| crystal | symmetry | case | functional | remark | result |
|---|---|---|---|---|---|
| reaction N2* → 2 N* on Hf/N-terminated HfN(100) | - | - | RPBE//rev-vdW-DF2 | the program warned about an electronic state; a much lower path may exist; an earlier saddle may be higher | activation barrier from the adsorbed reactant 3.02 eV; energy of the transition state relative to the gas-phase reactant 2.67 eV |
| amorphous InGaZnO4 (cooled at 270 K/ps) | - | Ga atom (bonded to 5 O; 3.77 Å from the defect) at an O vacancy holding two H (charge +2; as one H on metal and a hydroxyl; the missing O was bonded to 3 Zn; nearest metals Zn at 1.8 Å, Zn at 2.2 Å, Zn at 2.5 Å, Zn at 3.2 Å and In at 3.7 Å) | LAK on r²SCAN geometries | such values missed their lab check; a learned potential made the glass | quadrupole coupling C_Q of ⁷¹Ga -27.5 MHz |
| stack of α-In2Se3 (fourfold side up), α-In2Se3 (fourfold side down) and α-In2Se3 (fourfold side down) (bottom to top) in AcBbA BaAcB AbBcA stacking | - | sites lettered from the bottom, anions in capitals | r²SCAN+rVV10 | not checked against measurements; rough, as the gap is nearly or fully closed | share of the conduction band minimum on layer 2 from the bottom 52 %; share of the conduction band minimum on layer 3 from the bottom 5 % |
| Zr3NiO | Cmcm | r2SCAN structure, axes a < c < b | HSE06 hybrid DFT | - | ballistic conductance per area (across the (111) plane) 0.464 ×10¹⁵ S/m² |
| c-boron nitride | - | lanthanum substitutional on boron | G0W0@r²SCAN + r²SCAN relaxation energies | not converged with the cell's size; less sure for a partly filled d or f shell; the host's gap may be too narrow; not checked against measurements | transition level above valence band (+1/0) 1.34 eV |
| CCCC* + C2* formation from open-chain C6* on NiSi₂(111) with Si termination | - | chain-C6: a chain of bare carbon atoms | r²SCAN+rVV10//rev-vdW-DF2 | not checked against measurements; the surface itself rearranges | reaction energy (each species adsorbed separately) 1.03 eV |
| clean Si(001)-2×1 with a single C atom at the nearest non-bonded equivalent surface site | - | reaction AsH3(g) → AsH2* + H* (dissociative adsorption) at the two atoms of one dimer (bare Si and bare Si), 2.36 nm² cell | RPBE//r²SCAN+rVV10 | r2SCAN+rVV10 missed its lab check on barriers | activation barrier (from the adsorbed state) 0.54 eV; transition-state energy (relative to the separated reactants) 0.11 eV; reverse barrier 2.04 eV |
| wurtzite ZnO | P63mc | interstitial Cu | HSE06 hybrid DFT | - | distance from the Cu atom to its nearest neighbour, O (charge +2) 1.95 Å; distance from the Cu atom to its nearest neighbour, O (charge +1) 1.79 Å |
| magnesium oxide (MgO) | - | scandium substitutional on magnesium, in its lowest form at each charge | r2SCAN meta-GGA | the supercell may bias an open shell's anisotropy; not checked against measurements | lowest principal value of the elastic dipole (positive if it expands the crystal) (charge 0) 4.7 eV; middle principal value of the elastic dipole (positive if it expands the crystal) (charge 0) 7.6 eV; highest principal value of the elastic dipole (positive if it expands the crystal) (charge 0) 7.6 eV |
| reaction MoCp(CO)2(NO)* → Mo(CO)2(NO)* + (Cp)* on Mo(110) precovered with 1.1 (Cp) per nm² | - | 1.75 nm² cell | rev-vdW-DF2 | this method missed its lab check on clean surfaces' barriers; DFT didn't follow the whole path; the clean surface's value is doubtful | energy of the transition state less that on the clean surface, both relative to the gas -0.15 eV |
| amorphous In-Ga-Zn oxide (In:Ga:Zn = 1:2:1) | - | O atom (bonded to 1 In, 2 Ga and 1 Zn at 1.91 to 2.21 Å), defect-free, quenched sample 1 | r2SCAN meta-GGA | such values missed their lab check; a learned potential made the glass | quadrupole coupling C_Q of ¹⁷O 2.98 MHz; field-gradient asymmetry η 0.26 |
| trimethylsilylated α-cristobalite SiO₂(101) (2.4 OSiMe3/nm², 2.4 OH/nm²) | - | F atom (bonded to Si of the surface) of reacted F2 (split into F (on Si) and CH3F (with CH3 from the slab, with no bond to the surface)), coverage 0.61 per nm² | PBEsol ΔSCF on r²SCAN+rVV10 geometries | its lab check passed, but had no case like this; one of several forms of this termination; other products may be lower | core-level F 1s binding energy (from the vacuum level of the adsorbate-free surface, calibrated to one measured line) 691.19 eV |
| amorphous phase of In-Ga-Zn-O with 2:1:3 cation stoichiometry | - | Zn atom (bonded to 4 O; 3.70 Å from the defect) at an O vacancy holding one H (charge -1; as H on metal; the missing O was bonded to 1 In, 1 Ga and 2 Zn; nearest metals In at 1.9 Å, Ga at 1.9 Å, Zn at 2.4 Å, Zn at 2.4 Å and Zn at 3.4 Å) | LAK on r²SCAN geometries | such values missed their lab check; a learned potential made the glass; it may ionize in a larger cell; metals trap two of the electrons, and in HSE06 such forms are almost never as stable as charge +1 | quadrupole coupling C_Q of ⁶⁷Zn -21.1 MHz |
| bare monoclinic-phase HfO₂ (1̄11) substrate | - | surface O atom (bonded to 2 Hf, and to C of the adsorbate; level with the adsorbate-free surface's top heavy atom) beside intact adsorbed acetic acid, coverage 0.76 per nm² | r²SCAN on r²SCAN+rVV10 geometries | at best metastable, as a reacted form is lower | Bader charge of O (ground state) -1.26 e; Bader charge of O (with the core hole, counting its charge) -0.75 e |
| the gas-phase reaction NH3 + cyclo[NHSiH2NHSiH2] → NH2SiH2NHSiH2NH2 | - | second reactant: a molecular model of a silazane ring of two Si; surface modeled: silicon nitride | r²SCAN-D4//ωB97X-D3(BJ) | not checked against measurements; a structure keeps a stray imaginary mode | activation enthalpy at 298 K (from separated reactants, singlet path) 46.7 kJ/mol |
| elementary step cyclo[C(CHC)CHCHCHCH]* → cyclo[C(CHC)CCHCHCH]* + H* on the Ru(0001) surface | - | - | harmonic transition-state theory on RPBE//rev-vdW-DF2 | - | log10 of the forward rate constant in s⁻¹ (200 °C) 0.8; log10 of the forward rate constant in s⁻¹ (300 °C) 3.0; log10 of the forward rate constant in s⁻¹ (400 °C) 4.5; log10 of the backward rate constant in s⁻¹ (300 °C, per site at unit coverages) 7.6 |